Simulation summary

| compound | symmetry | case | theory | remark | result |
|---|---|---|---|---|---|
| rhombohedral TiNb5C3 | R3 | neutral vacancy on the C sublattice (VC), periodic cell with 36 atoms | r²SCAN | - | density of states N(E) averaged over approximately EF ± 0.4 eV 0.547 states/eV per atom |
| BaCaLa2Rh | P2/m | - | HSE06 | - | density of states N(E) averaged over approximately EF ± 0.4 eV 0.780 states/eV per atom |
| trigonal RhGe4 | P3121 | In on the Ge site (InGe) (site 1 of 3), 1 out of 24 | r²SCAN+SOC | - | density of states N(E) averaged over approximately EF ± 0.4 eV 0.246 states/eV per atom |
| trigonal AcCoOsO6 | P312 | neutral vacancy on the O sublattice (VO), periodic cell with 27 atoms | r²SCAN | doubtful | density of states N(E) averaged over approximately EF ± 0.4 eV 0.248 states/eV per atom; largest atomic spin magnetic moment 1.478 μ_B |
| hexagonal Sr7Ag3 | P63mc | Au on the Ag site (AuAg), 1 out of 12 | optPBE-vdW | - | density of states N(E) averaged over approximately EF ± 0.4 eV 0.875 states/eV per atom |
| orthorhombic Ir2Si | Pnma | Zn on the Si site (ZnSi), 1 out of 8 | PBEsol | - | density of states N(E) averaged over approximately EF ± 0.4 eV 0.485 states/eV per atom |
| tetragonal YPtAu2 | I-4m2 | neutral interstitial Pt (Pt_i), periodic cell with 36 atoms | r²SCAN+SOC | - | density of states N(E) averaged over approximately EF ± 0.4 eV 0.358 states/eV per atom |
| L12 Pt3Ag | - | Ta on the Pt site (TaPt), 1 out of 24 | optB88-vdW | - | density of states N(E) averaged over approximately EF ± 0.4 eV 0.763 states/eV per atom |
| tetragonal MgScIrPt | P4mm | neutral vacancy on the Ir sublattice (VIr), periodic cell with 32 atoms | PBEsol | - | density of states N(E) averaged over approximately EF ± 0.4 eV 0.305 states/eV per atom |
| orthorhombic Sr2Au4Ga3Ge | C222 | In on the Ga site (InGa) (4-fold site), 1 out of 9 | PBEsol | doubtful: it relaxed to a cell whose proportions differ from the given one's by over 8% | density of states N(E) averaged over approximately EF ± 0.4 eV 0.415 states/eV per atom |
| Zr4CuSe4S4 | I-4m2 | - | r²SCAN | - | density of states N(E) averaged over approximately EF ± 0.4 eV 0.306 states/eV per atom |
| tetragonal NbRhPtPd | I-4m2 | - | LDA | - | density of states N(E) averaged over approximately EF ± 0.4 eV 0.700 states/eV per atom |